amorphous InGaZnO₄, O atom (bonded to 1 In, 1 Ga and 2 Zn; 2.87 Å from the defect) at interstitial H (charge +1; as a hydroxyl; nearest metals Zn at 2.5 Å, Zn at 2.5 Å, In at 2.6 Å, Zn at 2.7 Å and Ga at 3.1 Å); r²SCAN (remark: not checked against measurements; a learned potential made the glass; includes a lasting rearrangement of the glass; without the cell's charged background, about 0.2 eV higher per unit of positive charge; with the core hole its sign may differ); initial-state O 1s core-level shift (CLS) from the mean O binding energy in the defect-free film: 0.13 eV; initial-state contribution to the O 1s binding energy shift, referenced to the same atom with no defect present: 0.00 eV